Computed values

Compound, System, Method, Remark, ⁶⁷Zn quadrupole coupling C_Q (eQV_zz/h) [MHz]
a-GaZnO (Ga:Zn = 1:1), "Zn atom (bonded to 4 O; 3.49 Å from the defect) at an O vacancy (charge +2; the missing O was bonded to 1 Ga and 3 Zn; nearest metals Ga at 2.2 Å, Zn at 2.7 Å, Zn at 2.8 Å, Zn at 2.8 Å and Zn at 3.1 Å)", HSE06 on r²SCAN geometries, such values missed their lab check; a learned potential made the glass; includes a lasting rearrangement of the glass, 16.9